Calculated properties

At the rev-vdW-DF2 level, adsorbed TaCl on Al-terminated Al3Ta(110) shows a closest Ta(ads)–Al(surf) contact of 2.64 angstrom and a Ta–Cl bond length in the adsorbate of 2.28 angstrom.